Calculated properties

manganese molybdenum fluoride (Mn2MoF7) [#9] was studied in r2SCAN+U, where its density equals 4.16 g/cm³ and its energy above competing phases equals 57 meV/atom.